{"formula": "InGa3Al2P6", "sg": "No. 115", "case": "neutral V_{Al} center, 24-atom cell, from the pure elements", "xc": "PET-OMat-S (machine-learned potential)", "formation enthalpy [eV]": 4.70}